DFT results

Within harmonic transition-state theory on rev-vdW-DF2, the reaction IrO(MeCp)* → Ir(MeCp)* + O* on Ir(111) (remark: this method missed its lab check on barriers) is found to have a log10 of the forward rate constant in s⁻¹ (200 °C) of 8.1, a log10 of the forward rate constant in s⁻¹ (300 °C) of 9.2, a log10 of the forward rate constant in s⁻¹ (400 °C) of 9.9 and a log10 of the backward rate constant in s⁻¹ (300 °C, per site at unit coverages) of 5.8. Within r2SCAN+rVV10, the reaction SiH3(g) + Cl* → SiH3Cl(g) (abstraction by a radical) at a surface Si atom that is rebonded to a step on stepped Cl-covered Si(001)-(2×1) with SB steps of the rebonded type (4.73 nm² cell) (remark: not checked against measurements; an electron probably moves on adsorption; the surface has already gained unpaired spins) is found to have an adsorption energy before reaction (negative if bound) of -0.75 eV. Within r2SCAN+rVV10, one He atom in amorphous SiO2 with one OH group to six Si (modelled as Si36O75H6) (at one cell's lowest site, centred 2.94 Å from the nearest atom of the undisturbed glass, closest contact He to O 2.96 Å, at rest) (remark: the glass is a bond-switching model) is found to have a harmonic wavenumber of the guest with the glass held still (highest mode) of 130 cm-1 and a harmonic wavenumber of the guest with the glass held still (2nd highest mode) of 80 cm-1. An O atom (neighbours Zn at 1.94 Å (which has 4 O), Zn at 1.98 Å (4 O), Zn at 2.02 Å (5 O), Zn at 2.06 Å (4 O); 3.24 Å from the defect) at an O vacancy holding one H (charge -1; as H on metal; the missing O was bonded to 2 Ga and 1 Zn; nearest metals Ga at 1.9 Å, Zn at 2.5 Å, Ga at 2.9 Å, Ga at 3.1 Å and In at 3.6 Å) in glassy InGaZnO4 was studied in DFT (r2SCAN) (remark: such values missed their lab check; a learned potential made the glass; metals trap two of the electrons, and in HSE06 such forms are almost never as stable as charge +1; includes a lasting rearrangement of the glass; the sign means little, as η is near 1), where its quadrupole coupling C_Q of ¹⁷O equals 2.04 MHz and its field-gradient asymmetry η equals 0.91. the gas-phase ion-pair formation e⁻ + Zn(GeH3)Cl → ZnCl⁻ + GeH3⁺ + e⁻ was studied in ωB97M-V//ωB97X-D3(BJ) (remark: not checked against measurements), where its thermochemical threshold energy at 0 K equals 8.71 eV. S at the Σ17 (530)/[001] STGB of body-centered cubic Mo (one solute atom per 0.87 nm²) was studied in RPBE (remark: the same calculation in r2SCAN missed its lab check), where its segregation energy from a substitutional site in bulk Mo (negative if bound) (most stable site) equals -2.22 eV. the reaction CH2C(CH2)N* → CH2CN* + CH2* on Ni/Si-terminated NiSi(111) precovered with 13.0 Si per nm² (1.16 nm² cell) was studied in RPBE//rev-vdW-DF2 (remark: the surface itself rearranges), where its activation barrier from the adsorbed reactant equals 2.53 eV, its reverse activation barrier from the separately adsorbed products equals 2.33 eV and its energy of the transition state less that on the clean surface, both relative to the gas equals 0.78 eV. Within r2SCAN+rVV10, the (100) surface of tetragonal (P42/nmc) Hf0.5Zr0.5O2 (indexed on the primitive cell, bare, lowest termination found) (remark: not checked against measurements) is found to have a surface energy of 1.68 J/m². Within B3LYP-D4/C-PCM, the transition state in the aqueous cleavage of the As-O bond of As(OH)2-OAs(OH)2 (a cluster model of the native oxide of a III-V compound of As) by H3PO4 (3 further explicit waters, etchant at 1 mol/L, direct path with no adduct; at this point: As-O forms and As-O breaks) is found to have a As-O distance (bond to the leaving group) of 2.129 Å, a magnitude of the imaginary frequency of 53 cm-1, a As-O distance (forming bond) of 2.318 Å and an angle between the forming bond and the bond to the leaving group of 173 degrees. The complex formed by Si-site Ti and an interstitial O atom (Ti(Si)–O(i)) in 4H-SiC (4H polytype, charge -2, Cs symmetry) was studied in PBEsol at r2SCAN's lattice, where its mean distance from O to 3 Si neighbours (for the defect's O) equals 1.800 Å. Within r2SCAN-D4//ωB97X-D3(BJ), the gas-phase dissociative electron attachment e⁻ + InCl2(OPh) → InCl2⁻ + OPh (remark: not checked against measurements) is found to have a thermochemical threshold energy at 0 K of -1.18 eV. Within transition-state theory with Eckart tunneling on r2SCAN-D4//ωB97X-D3(BJ), the gas-phase abstraction Ir(acac)(cod) + H → Ir(cyclo[CH2CH2CHCHCH2CHCHCH])(acac) + H2 (acac: acetylacetonate, cod: 1,5-cyclooctadiene) (remark: not checked against measurements) is found to have a log10 of the rate constant in cm³ molecule⁻¹ s⁻¹ (100 °C, high-pressure limit) of -9.2, a log10 of the rate constant in cm³ molecule⁻¹ s⁻¹ (200 °C, high-pressure limit) of -9.4, a log10 of the rate constant in cm³ molecule⁻¹ s⁻¹ (300 °C, high-pressure limit) of -9.5 and a log10 of the rate constant in cm³ molecule⁻¹ s⁻¹ (400 °C, high-pressure limit) of -9.6.